Calculated properties

1. ordered Sn0.5Ge0.5 [P63/mmc]: LDA+SOC DOS near E_F (about ±0.2 eV) 0.502 states/eV per atom, average electron speed at the Fermi level 9.875 10⁵ m/s